First-principles data

- a-In-Ga-O (cation ratio In:Ga = 1:2), O atom (bonded to 2 In and 2 Ga at 1.92 to 2.27 Å), pristine, quenched model 5: LAK on r²SCAN geometries (remark: such values missed their lab check; a learned potential made the glass; the sign means little, as η is near 1) NQCC C_Q for ¹⁷O 1.10 MHz